Relaxed structures from a DFT study of a neutral Al atom on Ge's site in Cl-covered Ge(001)-2×1

They can include metastable forms and reference structures, such as a clean host or a free molecule. Learned potentials proposed many of the starting structures, and made any amorphous part.

A slab (AlCl8Ge111H16), relaxed in r2SCAN+rVV10 with the first 32 atoms held:
136
Lattice="11.3144 0 0 0 11.3144 0 0 0 35" pbc="T T F"
H 3.415 0.586 6
H 9.072 0.586 6
H 5.071 2.242 6
H 10.728 2.242 6
H 0.586 3.415 6
H 6.244 3.415 6
H 2.242 5.071 6
H 7.899 5.071 6
H 3.415 6.244 6
H 9.072 6.244 6
H 5.071 7.899 6
H 10.728 7.899 6
H 0.586 9.072 6
H 6.244 9.072 6
H 2.242 10.728 6
H 7.899 10.728 6
Ge 4.243 1.414 7
Ge 9.9 1.414 7
Ge 1.414 4.243 7
Ge 7.072 4.243 7
Ge 4.243 7.072 7
Ge 9.9 7.072 7
Ge 1.414 9.9 7
Ge 7.072 9.9 7
Ge 0 0 8.414
Ge 5.657 0 8.414
Ge 2.829 2.829 8.414
Ge 8.486 2.829 8.414
Ge 0 5.657 8.414
Ge 5.657 5.657 8.414
Ge 2.829 8.486 8.414
Ge 8.486 8.486 8.414
Ge 1.414 1.414 9.818
Ge 7.072 1.414 9.824
Ge 4.243 4.243 9.824
Ge 9.9 4.243 9.818
Ge 1.415 7.071 9.824
Ge 7.072 7.071 9.818
Ge 4.243 9.899 9.818
Ge 9.9 9.9 9.824
Ge 2.829 0 11.228
Ge 8.486 0 11.24
Ge 0 2.829 11.228
Ge 5.658 2.829 11.24
Ge 2.829 5.657 11.24
Ge 8.485 5.657 11.229
Ge 0 8.485 11.24
Ge 5.657 8.485 11.229
Ge 4.239 1.409 12.645
Ge 9.905 1.419 12.645
Ge 1.41 4.238 12.645
Ge 7.076 4.247 12.647
Ge 4.248 7.075 12.646
Ge 9.895 7.067 12.645
Ge 1.419 9.905 12.645
Ge 7.067 9.895 12.645
Ge 0.007 0.007 14.063
Ge 2.823 2.822 14.062
Ge 8.493 2.835 14.063
Ge 5.663 5.663 14.065
Ge 11.307 5.65 14.063
Ge 2.835 8.493 14.063
Ge 8.479 8.479 14.063
Ge 5.651 11.307 14.062
Ge 1.416 1.415 15.493
Ge 7.071 1.413 15.452
Ge 4.242 4.241 15.456
Ge 9.9 4.243 15.494
Ge 1.414 7.072 15.452
Ge 7.072 7.072 15.494
Ge 4.244 9.9 15.494
Ge 9.901 9.9 15.453
Ge 2.83 0.002 16.923
Ge 8.485 0 16.865
Ge 0.002 2.83 16.923
Ge 5.658 2.825 16.866
Ge 2.826 5.658 16.866
Ge 8.486 5.657 16.924
Ge 0 8.485 16.865
Ge 5.658 8.486 16.924
Ge 4.268 1.433 18.309
Ge 9.878 1.395 18.3
Ge 7.048 4.221 18.303
Ge 1.433 4.268 18.309
Ge 4.222 7.048 18.303
Ge 9.92 7.095 18.306
Ge 1.395 9.878 18.301
Ge 7.095 9.92 18.306
Ge 5.689 0.023 19.735
Ge 8.458 2.802 19.728
Ge 2.865 2.864 19.725
Ge 5.626 5.626 19.731
Ge 0.023 5.688 19.735
Ge 2.802 8.458 19.728
Ge 8.512 8.512 19.733
Ge 11.282 11.282 19.722
Ge 1.415 1.416 21.03
Ge 9.881 4.255 21.059
Ge 7.068 7.068 21.053
Ge 4.256 9.881 21.059
Ge 7.078 1.414 21.219
Ge 4.245 4.244 21.233
Ge 1.415 7.077 21.219
Ge 9.9 9.901 21.221
Ge 2.83 0.001 22.419
Ge 0.001 2.829 22.418
Ge 8.456 5.653 22.468
Ge 5.653 8.456 22.468
Ge 5.692 2.846 22.692
Ge 2.846 5.691 22.692
Ge 11.307 8.48 22.688
Ge 8.48 11.306 22.689
Ge 4.198 1.35 23.952
Ge 9.971 1.476 23.964
Ge 1.35 4.197 23.952
Ge 7.075 4.362 24.04
Ge 9.793 7.043 23.992
Ge 4.362 7.075 24.04
Ge 7.043 9.793 23.993
Ge 1.477 9.971 23.964
Ge 0.549 0.548 25.234
Ge 2.327 2.327 25.202
Ge 9.001 3.363 25.2
Ge 10.783 5.149 25.206
Ge 3.363 9.001 25.2
Ge 5.149 10.782 25.206
Ge 7.947 7.947 25.351
Al 6.143 6.143 25.554
Cl 8.803 8.803 27.146
Cl 5.644 0.002 27.23
Cl 8.529 2.812 27.225
Cl 2.86 2.859 27.212
Cl 0.004 5.644 27.229
Cl 2.811 8.528 27.225
Cl 0.092 0.092 27.278
Cl 5.595 5.594 27.497

A slab (AlCl8Ge111H16), relaxed in r2SCAN+rVV10 with the first 32 atoms held:
136
Lattice="11.3144 0 0 0 11.3144 0 0 0 35" pbc="T T F"
H 3.415 0.586 6
H 9.072 0.586 6
H 5.071 2.242 6
H 10.728 2.242 6
H 0.586 3.415 6
H 6.244 3.415 6
H 2.242 5.071 6
H 7.899 5.071 6
H 3.415 6.244 6
H 9.072 6.244 6
H 5.071 7.899 6
H 10.728 7.899 6
H 0.586 9.072 6
H 6.244 9.072 6
H 2.242 10.728 6
H 7.899 10.728 6
Ge 4.243 1.414 7
Ge 9.9 1.414 7
Ge 1.414 4.243 7
Ge 7.072 4.243 7
Ge 4.243 7.072 7
Ge 9.9 7.072 7
Ge 1.414 9.9 7
Ge 7.072 9.9 7
Ge 0 0 8.414
Ge 5.657 0 8.414
Ge 2.829 2.829 8.414
Ge 8.486 2.829 8.414
Ge 0 5.657 8.414
Ge 5.657 5.657 8.414
Ge 2.829 8.486 8.414
Ge 8.486 8.486 8.414
Ge 1.414 1.414 9.818
Ge 7.072 1.414 9.824
Ge 4.243 4.243 9.824
Ge 9.9 4.243 9.818
Ge 1.415 7.071 9.824
Ge 7.072 7.071 9.818
Ge 4.243 9.9 9.817
Ge 9.9 9.9 9.824
Ge 2.828 -0.001 11.228
Ge 8.486 0 11.241
Ge 0 2.829 11.229
Ge 5.657 2.828 11.24
Ge 2.829 5.657 11.241
Ge 8.486 5.657 11.229
Ge 0 8.485 11.24
Ge 5.657 8.485 11.229
Ge 4.237 1.408 12.645
Ge 9.905 1.42 12.646
Ge 1.41 4.238 12.646
Ge 7.076 4.247 12.644
Ge 4.249 7.076 12.646
Ge 9.896 7.067 12.646
Ge 1.419 9.904 12.644
Ge 7.067 9.895 12.645
Ge 0.008 0.006 14.063
Ge 2.822 2.821 14.063
Ge 8.492 2.837 14.063
Ge 5.666 5.663 14.063
Ge 11.308 5.65 14.064
Ge 2.835 8.493 14.063
Ge 8.479 8.479 14.064
Ge 5.65 11.307 14.063
Ge 1.414 1.414 15.495
Ge 7.07 1.415 15.452
Ge 4.244 4.241 15.452
Ge 9.899 4.244 15.495
Ge 1.415 7.072 15.453
Ge 7.073 7.07 15.495
Ge 4.243 9.899 15.495
Ge 9.901 9.901 15.453
Ge 2.83 0.002 16.925
Ge 8.483 0.001 16.863
Ge 5.659 2.83 16.867
Ge 11.311 2.828 16.924
Ge 2.83 5.654 16.863
Ge 8.489 5.66 16.929
Ge 0 8.485 16.866
Ge 5.657 8.482 16.924
Ge 4.266 1.437 18.307
Ge 9.868 1.396 18.305
Ge 7.051 4.222 18.307
Ge 1.433 4.266 18.301
Ge 4.225 7.039 18.305
Ge 9.926 7.097 18.313
Ge 1.393 9.878 18.303
Ge 7.095 9.918 18.301
Ge 5.694 0.027 19.724
Ge 8.455 2.805 19.74
Ge 2.856 2.866 19.724
Ge 5.634 5.626 19.74
Ge 0.032 5.684 19.735
Ge 2.799 8.448 19.722
Ge 8.512 8.518 19.735
Ge 11.277 11.285 19.722
Ge 1.402 1.419 21.032
Ge 4.248 9.888 21.032
Ge 9.884 4.268 21.062
Ge 7.096 7.055 21.062
Ge 7.053 1.426 21.226
Ge 4.255 4.224 21.226
Ge 1.421 7.071 21.229
Ge 9.899 9.907 21.23
Ge 11.311 2.839 22.429
Ge 5.668 8.483 22.429
Ge 2.801 11.286 22.399
Ge 8.443 5.614 22.493
Ge 8.497 0.032 22.691
Ge 5.656 2.827 22.714
Ge 2.861 5.668 22.69
Ge 11.299 8.471 22.694
Ge 4.153 1.324 23.91
Ge 9.975 1.511 24.005
Ge 1.36 4.193 23.962
Ge 9.821 6.993 23.981
Ge 4.34 7.146 24.005
Ge 7.023 9.845 23.963
Ge 1.469 9.955 23.959
Al 7.097 4.267 24.095
Ge 0.543 0.526 25.23
Ge 2.32 2.306 25.202
Ge 3.355 9.028 25.229
Ge 5.135 10.805 25.202
Ge 9.029 3.359 25.349
Ge 10.813 5.132 25.256
Ge 6.188 6.2 25.349
Ge 7.96 7.984 25.256
Cl 5.675 0.076 27.2
Cl 2.903 2.845 27.2
Cl 0.129 5.737 27.222
Cl 8.565 8.612 27.224
Cl 2.81 8.556 27.251
Cl 0.072 11.296 27.253
Cl 8.81 2.757 27.406
Cl 5.586 5.981 27.407

A slab (AlCl8Ge111H16), relaxed in r2SCAN+rVV10 with the first 32 atoms held:
136
Lattice="11.3144 0 0 0 11.3144 0 0 0 35" pbc="T T F"
H 3.415 0.586 6
H 9.072 0.586 6
H 5.071 2.242 6
H 10.728 2.242 6
H 0.586 3.415 6
H 6.244 3.415 6
H 2.242 5.071 6
H 7.899 5.071 6
H 3.415 6.244 6
H 9.072 6.244 6
H 5.071 7.899 6
H 10.728 7.899 6
H 0.586 9.072 6
H 6.244 9.072 6
H 2.242 10.728 6
H 7.899 10.728 6
Ge 4.243 1.414 7
Ge 9.9 1.414 7
Ge 1.414 4.243 7
Ge 7.072 4.243 7
Ge 4.243 7.072 7
Ge 9.9 7.072 7
Ge 1.414 9.9 7
Ge 7.072 9.9 7
Ge 0 0 8.414
Ge 5.657 0 8.414
Ge 2.829 2.829 8.414
Ge 8.486 2.829 8.414
Ge 0 5.657 8.414
Ge 5.657 5.657 8.414
Ge 2.829 8.486 8.414
Ge 8.486 8.486 8.414
Ge 1.414 1.414 9.818
Ge 7.072 1.414 9.823
Ge 4.243 4.243 9.823
Ge 9.9 4.243 9.818
Ge 1.415 7.071 9.823
Ge 7.072 7.071 9.818
Ge 4.243 9.9 9.818
Ge 9.9 9.9 9.823
Ge 2.829 0 11.23
Ge 8.486 0 11.241
Ge 0 2.829 11.231
Ge 5.657 2.829 11.238
Ge 2.829 5.657 11.241
Ge 8.486 5.657 11.23
Ge 0 8.486 11.239
Ge 5.657 8.486 11.231
Ge 4.24 1.411 12.644
Ge 9.904 1.419 12.647
Ge 1.411 4.238 12.647
Ge 7.075 4.246 12.644
Ge 4.248 7.075 12.647
Ge 9.896 7.067 12.644
Ge 1.418 9.904 12.644
Ge 7.067 9.896 12.647
Ge 0.007 0.005 14.064
Ge 2.825 2.822 14.064
Ge 8.49 2.834 14.065
Ge 5.664 5.661 14.065
Ge 11.308 5.652 14.065
Ge 2.834 8.493 14.065
Ge 8.481 8.479 14.065
Ge 5.651 11.31 14.064
Ge 1.418 1.412 15.491
Ge 7.071 1.415 15.459
Ge 4.244 4.242 15.459
Ge 9.897 4.245 15.492
Ge 1.414 7.072 15.457
Ge 7.074 7.068 15.492
Ge 4.241 9.903 15.491
Ge 9.901 9.899 15.456
Ge 2.83 0.001 16.928
Ge 0 2.828 16.914
Ge 5.657 2.828 16.876
Ge 2.827 5.659 16.873
Ge 8.485 5.656 16.929
Ge 0 8.486 16.875
Ge 5.657 8.486 16.914
Ge 8.487 11.313 16.873
Ge 4.263 1.434 18.314
Ge 9.887 1.397 18.3
Ge 7.052 4.223 18.314
Ge 1.427 4.26 18.3
Ge 4.226 7.059 18.3
Ge 9.921 7.092 18.312
Ge 1.394 9.88 18.312
Ge 7.089 9.913 18.301
Ge 5.702 0.029 19.732
Ge 8.457 2.784 19.731
Ge 2.857 2.873 19.732
Ge 5.612 5.629 19.732
Ge 0.027 5.68 19.738
Ge 2.806 8.459 19.738
Ge 8.509 8.513 19.738
Ge 11.288 11.291 19.738
Ge 1.425 1.415 21.058
Ge 9.889 4.242 21.058
Ge 7.07 7.061 21.058
Ge 4.244 9.911 21.058
Ge 7.053 1.433 21.219
Ge 4.262 4.224 21.22
Ge 1.418 7.068 21.228
Ge 9.897 9.904 21.228
Ge 0 2.828 22.442
Ge 5.657 8.486 22.442
Ge 2.831 0.003 22.468
Ge 8.483 5.654 22.468
Ge 8.468 0.018 22.669
Al 5.658 2.828 22.736
Ge 2.846 5.639 22.669
Ge 0 8.486 22.68
Ge 4.179 1.35 24.02
Ge 9.941 1.494 23.985
Ge 1.374 4.163 23.983
Ge 7.136 4.307 24.021
Ge 9.847 7.019 23.982
Ge 4.322 7.112 23.984
Ge 6.992 9.86 23.984
Ge 1.467 9.953 23.983
Ge 0.483 0.506 25.243
Ge 10.833 5.152 25.242
Ge 7.98 8.004 25.243
Ge 3.335 8.968 25.243
Ge 2.28 2.257 25.26
Ge 9.035 3.401 25.261
Ge 6.23 6.206 25.26
Ge 5.086 10.766 25.26
Cl 0.053 5.703 27.249
Cl 2.769 2.806 27.282
Cl 8.547 2.852 27.283
Cl 5.681 5.718 27.282
Cl 2.784 8.434 27.251
Cl 8.531 8.537 27.25
Cl 5.635 11.255 27.281
Cl 11.265 11.271 27.252

A slab (AlCl8Ge111H16), relaxed in r2SCAN+rVV10 with the first 32 atoms held:
136
Lattice="11.3144 0 0 0 11.3144 0 0 0 35" pbc="T T F"
H 3.415 0.586 6
H 9.072 0.586 6
H 5.071 2.242 6
H 10.728 2.242 6
H 0.586 3.415 6
H 6.244 3.415 6
H 2.242 5.071 6
H 7.899 5.071 6
H 3.415 6.244 6
H 9.072 6.244 6
H 5.071 7.899 6
H 10.728 7.899 6
H 0.586 9.072 6
H 6.244 9.072 6
H 2.242 10.728 6
H 7.899 10.728 6
Ge 4.243 1.414 7
Ge 9.9 1.414 7
Ge 1.414 4.243 7
Ge 7.072 4.243 7
Ge 4.243 7.072 7
Ge 9.9 7.072 7
Ge 1.414 9.9 7
Ge 7.072 9.9 7
Ge 0 0 8.414
Ge 5.657 0 8.414
Ge 2.829 2.829 8.414
Ge 8.486 2.829 8.414
Ge 0 5.657 8.414
Ge 5.657 5.657 8.414
Ge 2.829 8.486 8.414
Ge 8.486 8.486 8.414
Ge 1.414 1.414 9.817
Ge 7.072 1.414 9.825
Ge 4.243 4.243 9.824
Ge 9.901 4.242 9.817
Ge 1.415 7.071 9.825
Ge 7.071 7.072 9.817
Ge 4.243 9.9 9.817
Ge 9.9 9.9 9.825
Ge 2.829 0 11.227
Ge 8.486 0 11.243
Ge 0.001 2.828 11.229
Ge 5.658 2.829 11.242
Ge 2.829 5.657 11.243
Ge 8.486 5.657 11.225
Ge 0 8.485 11.242
Ge 5.657 8.486 11.229
Ge 4.238 1.408 12.644
Ge 9.906 1.42 12.647
Ge 1.409 4.238 12.648
Ge 7.079 4.25 12.644
Ge 4.249 7.077 12.648
Ge 9.893 7.064 12.644
Ge 1.42 9.905 12.644
Ge 7.066 9.894 12.647
Ge 0.009 0.006 14.065
Ge 2.823 2.82 14.065
Ge 8.494 2.839 14.064
Ge 11.304 5.649 14.065
Ge 5.668 5.665 14.064
Ge 2.835 8.494 14.065
Ge 8.478 8.475 14.065
Ge 5.649 11.308 14.065
Ge 7.07 1.419 15.449
Ge 4.248 4.241 15.449
Ge 1.409 7.074 15.45
Ge 9.902 9.895 15.449
Ge 1.415 1.414 15.498
Ge 9.899 4.244 15.502
Ge 7.073 7.071 15.502
Ge 4.243 9.9 15.498
Ge 2.829 0 16.934
Ge 8.486 0 16.851
Ge 0.002 2.827 16.934
Ge 5.661 2.832 16.871
Ge 2.829 5.657 16.852
Ge 8.486 5.657 16.94
Ge 5.656 8.487 16.934
Ge 11.311 8.482 16.871
Ge 4.268 1.44 18.309
Ge 9.873 1.381 18.299
Ge 7.048 4.22 18.32
Ge 1.448 4.27 18.299
Ge 4.209 7.044 18.299
Ge 9.924 7.095 18.32
Ge 1.39 9.875 18.309
Ge 7.099 9.934 18.299
Ge 5.695 0.036 19.737
Ge 8.474 2.795 19.735
Ge 2.865 2.866 19.737
Ge 5.624 5.645 19.735
Ge 0.034 5.669 19.736
Ge 2.793 8.449 19.737
Ge 8.498 8.52 19.736
Ge 11.277 11.279 19.737
Ge 1.415 1.414 21.04
Ge 4.242 9.901 21.04
Ge 9.897 4.245 21.051
Ge 7.074 7.069 21.05
Ge 7.073 1.426 21.24
Ge 4.254 4.244 21.241
Ge 1.403 7.071 21.24
Ge 9.899 9.889 21.241
Ge 2.828 0 22.423
Ge 0 2.828 22.427
Ge 5.657 8.486 22.427
Al 8.485 5.658 22.469
Ge 8.486 0 22.695
Ge 5.657 2.828 22.725
Ge 2.828 5.657 22.695
Ge 0 8.487 22.725
Ge 4.167 1.338 23.97
Ge 9.96 1.495 23.986
Ge 1.334 4.182 23.984
Ge 7.128 4.299 24.006
Ge 9.843 7.015 24.005
Ge 4.324 7.131 23.985
Ge 7.011 9.819 23.985
Ge 1.49 9.976 23.971
Ge 0.522 0.527 25.234
Ge 2.302 2.307 25.233
Ge 3.355 9.008 25.233
Ge 5.136 10.788 25.233
Ge 8.993 3.357 25.274
Ge 10.786 5.151 25.272
Ge 6.186 6.164 25.274
Ge 7.979 7.957 25.273
Cl 5.649 0.027 27.245
Cl 2.855 2.82 27.245
Cl 2.803 8.495 27.245
Cl 0.011 11.29 27.247
Cl 8.56 2.774 27.3
Cl 0.059 5.586 27.297
Cl 5.602 5.731 27.3
Cl 8.414 8.543 27.299

A slab (AlCl8Ge111H16), relaxed in r2SCAN+rVV10 with the first 32 atoms held:
136
Lattice="11.3144 0 0 0 11.3144 0 0 0 35" pbc="T T F"
H 3.415 0.586 6
H 9.072 0.586 6
H 5.071 2.242 6
H 10.728 2.242 6
H 0.586 3.415 6
H 6.244 3.415 6
H 2.242 5.071 6
H 7.899 5.071 6
H 3.415 6.244 6
H 9.072 6.244 6
H 5.071 7.899 6
H 10.728 7.899 6
H 0.586 9.072 6
H 6.244 9.072 6
H 2.242 10.728 6
H 7.899 10.728 6
Ge 4.243 1.414 7
Ge 9.9 1.414 7
Ge 1.414 4.243 7
Ge 7.072 4.243 7
Ge 4.243 7.072 7
Ge 9.9 7.072 7
Ge 1.414 9.9 7
Ge 7.072 9.9 7
Ge 0 0 8.414
Ge 5.657 0 8.414
Ge 2.829 2.829 8.414
Ge 8.486 2.829 8.414
Ge 0 5.657 8.414
Ge 5.657 5.657 8.414
Ge 2.829 8.486 8.414
Ge 8.486 8.486 8.414
Ge 1.414 1.414 9.818
Ge 7.071 1.415 9.824
Ge 4.243 4.243 9.821
Ge 9.9 4.243 9.819
Ge 1.415 7.071 9.824
Ge 7.072 7.072 9.818
Ge 4.243 9.9 9.819
Ge 9.9 9.9 9.823
Ge 2.828 0 11.231
Ge 8.486 0 11.24
Ge 0 2.829 11.231
Ge 5.655 2.831 11.239
Ge 2.831 5.655 11.239
Ge 8.486 5.657 11.231
Ge 0 8.486 11.24
Ge 5.657 8.486 11.231
Ge 4.238 1.413 12.645
Ge 9.904 1.418 12.646
Ge 1.413 4.238 12.645
Ge 7.073 4.248 12.645
Ge 4.249 7.073 12.645
Ge 9.897 7.068 12.647
Ge 1.418 9.903 12.646
Ge 7.068 9.897 12.646
Ge 0.006 0.006 14.067
Ge 2.823 2.822 14.07
Ge 8.487 2.834 14.062
Ge -0.001 5.651 14.063
Ge 5.664 5.664 14.07
Ge 2.835 8.487 14.063
Ge 8.48 8.48 14.067
Ge 5.651 11.313 14.062
Ge 1.412 1.412 15.499
Ge 7.067 1.418 15.46
Ge 4.243 4.243 15.462
Ge 9.9 4.243 15.481
Ge 1.418 7.068 15.461
Ge 7.074 7.074 15.499
Ge 4.243 9.9 15.481
Ge 9.9 9.9 15.459
Ge 8.484 0.002 16.873
Ge 5.656 2.83 16.883
Ge 11.304 2.832 16.919
Ge 2.83 5.656 16.883
Ge 8.497 5.653 16.919
Ge 0.002 8.484 16.873
Ge 5.653 8.497 16.919
Ge 2.833 11.304 16.919
Ge 4.241 1.434 18.304
Ge 9.875 1.395 18.311
Ge 1.434 4.241 18.304
Ge 7.052 4.244 18.304
Ge 4.245 7.052 18.304
Ge 9.925 7.091 18.312
Ge 1.395 9.876 18.311
Ge 7.091 9.925 18.312
Ge 5.683 0.04 19.734
Ge 8.446 2.803 19.734
Ge 2.863 2.863 19.738
Ge 5.623 5.623 19.738
Ge 0.04 5.683 19.734
Ge 2.803 8.446 19.734
Ge 8.519 8.519 19.74
Ge 11.282 11.282 19.74
Ge 1.416 1.416 21.034
Ge 9.9 4.243 21.049
Ge 7.07 7.07 21.034
Ge 4.243 9.9 21.049
Ge 7.066 1.421 21.244
Al 4.243 4.243 21.232
Ge 1.421 7.065 21.244
Ge 9.9 9.901 21.229
Ge 2.835 0.009 22.44
Ge 0.008 2.835 22.44
Ge 8.477 5.651 22.44
Ge 5.651 8.477 22.44
Ge 8.486 0 22.689
Ge 5.652 2.833 22.705
Ge 2.833 5.652 22.705
Ge 0 8.486 22.689
Ge 4.201 1.346 23.997
Ge 9.965 1.487 23.984
Ge 1.346 4.201 23.996
Ge 7.14 4.284 23.998
Ge 9.836 6.998 23.983
Ge 4.285 7.14 23.997
Ge 6.998 9.836 23.983
Ge 1.488 9.964 23.984
Ge 0.528 0.528 25.238
Ge 2.31 2.31 25.237
Ge 6.176 6.176 25.237
Ge 7.958 7.958 25.237
Ge 9.014 3.355 25.269
Ge 10.787 5.131 25.268
Ge 3.355 9.014 25.269
Ge 5.131 10.787 25.268
Cl 0.001 0.001 27.255
Cl 5.684 0 27.278
Cl 2.824 2.824 27.262
Cl 8.488 2.804 27.279
Cl 0 5.684 27.277
Cl 5.663 5.663 27.263
Cl 2.803 8.487 27.278
Cl 8.487 8.487 27.253

A slab (AlCl8Ge111H16), relaxed in r2SCAN+rVV10 with the first 32 atoms held:
136
Lattice="11.3144 0 0 0 11.3144 0 0 0 35" pbc="T T F"
H 3.415 0.586 6
H 9.072 0.586 6
H 5.071 2.242 6
H 10.728 2.242 6
H 0.586 3.415 6
H 6.244 3.415 6
H 2.242 5.071 6
H 7.899 5.071 6
H 3.415 6.244 6
H 9.072 6.244 6
H 5.071 7.899 6
H 10.728 7.899 6
H 0.586 9.072 6
H 6.244 9.072 6
H 2.242 10.728 6
H 7.899 10.728 6
Ge 4.243 1.414 7
Ge 9.9 1.414 7
Ge 1.414 4.243 7
Ge 7.072 4.243 7
Ge 4.243 7.072 7
Ge 9.9 7.072 7
Ge 1.414 9.9 7
Ge 7.072 9.9 7
Ge 0 0 8.414
Ge 5.657 0 8.414
Ge 2.829 2.829 8.414
Ge 8.486 2.829 8.414
Ge 0 5.657 8.414
Ge 5.657 5.657 8.414
Ge 2.829 8.486 8.414
Ge 8.486 8.486 8.414
Ge 1.414 1.414 9.816
Ge 7.072 1.414 9.825
Ge 4.243 4.243 9.825
Ge 9.9 4.243 9.817
Ge 1.414 7.071 9.825
Ge 7.072 7.071 9.815
Ge 4.243 9.9 9.818
Ge 9.901 9.9 9.825
Ge 2.828 0 11.228
Ge 8.486 0 11.243
Ge 0 2.828 11.228
Ge 5.657 2.829 11.243
Ge 2.829 5.657 11.243
Ge 8.484 5.659 11.227
Ge 0 8.486 11.243
Ge 5.659 8.484 11.227
Ge 4.237 1.408 12.646
Ge 9.906 1.421 12.647
Ge 1.408 4.237 12.647
Ge 7.076 4.251 12.645
Ge 4.252 7.076 12.645
Ge 9.892 7.067 12.645
Ge 1.421 9.906 12.647
Ge 7.068 9.891 12.645
Ge 0.007 0.007 14.067
Ge 2.822 2.821 14.067
Ge 8.494 2.841 14.063
Ge 11.302 5.649 14.063
Ge 5.665 5.665 14.07
Ge 2.842 8.494 14.063
Ge 8.478 8.478 14.07
Ge 5.65 11.301 14.062
Ge 7.072 1.414 15.439
Ge 1.415 7.072 15.44
Ge 1.415 1.414 15.5
Ge 4.241 4.241 15.457
Ge 9.895 4.248 15.503
Ge 7.072 7.072 15.505
Ge 4.248 9.895 15.502
Ge 9.902 9.902 15.457
Ge 8.481 0.009 16.86
Ge 5.662 2.82 16.859
Ge 11.313 2.831 16.932
Ge 2.82 5.662 16.86
Ge 8.484 5.659 16.946
Ge 0.009 8.481 16.859
Ge 5.66 8.484 16.946
Ge 2.831 11.312 16.932
Ge 4.27 1.435 18.308
Ge 9.873 1.394 18.308
Ge 7.025 4.219 18.308
Ge 1.435 4.27 18.309
Ge 4.219 7.025 18.308
Ge 9.924 7.118 18.308
Ge 1.394 9.873 18.308
Ge 7.118 9.924 18.309
Ge 5.692 0.022 19.734
Ge 8.451 2.807 19.733
Ge 2.856 2.856 19.735
Ge 5.63 5.63 19.747
Ge 0.022 5.692 19.734
Ge 2.807 8.452 19.733
Ge 8.514 8.514 19.747
Ge 11.288 11.288 19.735
Ge 1.414 1.414 21.037
Ge 9.897 4.245 21.061
Al 7.072 7.071 21.063
Ge 4.245 9.898 21.06
Ge 7.072 1.415 21.23
Ge 4.241 4.241 21.215
Ge 1.414 7.072 21.23
Ge 9.903 9.903 21.215
Ge 2.824 0.004 22.433
Ge 0.004 2.824 22.432
Ge 8.493 5.65 22.458
Ge 5.65 8.493 22.457
Ge 5.66 2.834 22.689
Ge 2.834 5.66 22.689
Ge 11.309 8.483 22.689
Ge 8.483 11.309 22.69
Ge 4.181 1.346 23.979
Ge 9.962 1.483 23.979
Ge 1.346 4.181 23.978
Ge 7.155 4.295 24.001
Ge 9.847 6.988 24
Ge 4.296 7.155 24
Ge 6.988 9.847 24
Ge 1.483 9.962 23.98
Ge 0.523 0.523 25.233
Ge 2.306 2.306 25.232
Ge 6.179 6.179 25.237
Ge 7.964 7.964 25.236
Ge 9.015 3.343 25.272
Ge 10.801 5.129 25.271
Ge 3.343 9.015 25.272
Ge 5.129 10.801 25.272
Cl 2.832 2.832 27.249
Cl -0.001 -0.001 27.25
Cl 5.608 0.05 27.291
Cl 8.538 2.78 27.292
Cl 0.053 5.609 27.29
Cl 5.664 5.665 27.262
Cl 2.779 8.536 27.291
Cl 8.481 8.481 27.261
